DFT results

Mo2PtCu [P4mm] by PET-OMat-S (machine-learned potential) -> volume 14.9 Å³/atom